gaseous P(CF3)3, name: tris(trifluoromethyl)phosphine; G0W0@ωB97X-D3(BJ)//ωB97X-D3(BJ) (remark: not checked against measurements); negative of the energy of occupied level 14 relative to vacuum, counted from the highest, degenerate levels grouped 38.9 eV
gaseous Sn(allyl)2, name: bis(allyl)tin; G0W0@ωB97X-D3(BJ)//ωB97X-D3(BJ) (remark: not checked against measurements); negative of the energy of occupied level 14 relative to vacuum, counted from the highest, degenerate levels grouped 18.7 eV; negative of the energy of occupied level 15 relative to vacuum, counted from the highest, degenerate levels grouped 21.6 eV; negative of the energy of occupied level 16 relative to vacuum, counted from the highest, degenerate levels grouped 24.5 eV; negative of the energy of occupied level 17 relative to vacuum, counted from the highest, degenerate levels grouped 25.5 eV
gaseous GaPhCl2, name: dichloro(phenyl)gallium; G0W0@ωB97X-D3(BJ)//ωB97X-D3(BJ) (remark: not checked against measurements); negative of the energy of occupied level 14 relative to vacuum, counted from the highest, degenerate levels grouped 17.7 eV; negative of the energy of occupied level 15 relative to vacuum, counted from the highest, degenerate levels grouped 19.9 eV; negative of the energy of occupied level 16 relative to vacuum, counted from the highest, degenerate levels grouped 23.8 eV; negative of the energy of occupied level 17 relative to vacuum, counted from the highest, degenerate levels grouped 24.0 eV; negative of the energy of occupied level 18 relative to vacuum, counted from the highest, degenerate levels grouped 24.4 eV; negative of the energy of occupied level 19 relative to vacuum, counted from the highest, degenerate levels grouped 25.0 eV
gaseous AlMe2(NEtMe), name: (ethylmethylamido)dimethylaluminium; G0W0@ωB97X-D3(BJ)//ωB97X-D3(BJ) (remark: not checked against measurements); negative of the energy of occupied level 14 relative to vacuum, counted from the highest, degenerate levels grouped 21.5 eV; negative of the energy of occupied level 15 relative to vacuum, counted from the highest, degenerate levels grouped 21.8 eV; negative of the energy of occupied level 16 relative to vacuum, counted from the highest, degenerate levels grouped 23.7 eV; negative of the energy of occupied level 17 relative to vacuum, counted from the highest, degenerate levels grouped 27.2 eV
gaseous Zn(OH)(dmap), name: (1-dimethylamino-2-propoxo)(hydroxo)zinc; G0W0@ωB97X-D3(BJ)//ωB97X-D3(BJ) (remark: not checked against measurements); negative of the energy of occupied level 14 relative to vacuum, counted from the highest, degenerate levels grouped 15.3 eV; negative of the energy of occupied level 15 relative to vacuum, counted from the highest, degenerate levels grouped 16.0 eV; negative of the energy of occupied level 16 relative to vacuum, counted from the highest, degenerate levels grouped 16.2 eV; negative of the energy of occupied level 17 relative to vacuum, counted from the highest, degenerate levels grouped 16.4 eV; negative of the energy of occupied level 18 relative to vacuum, counted from the highest, degenerate levels grouped 16.5 eV; negative of the energy of occupied level 19 relative to vacuum, counted from the highest, degenerate levels grouped 17.0 eV